| Compound | System | Functional | Remark | GB expansion along the plane normal, referenced to the clean GB [Å] |
|---|---|---|---|---|
| N incorporated interstitially at a (101) twin boundary (TB) in MnP-type NiSi | solute coverage 0.99 atoms/nm² | DFT (r2SCAN) | a lower structure may exist | 0.05 |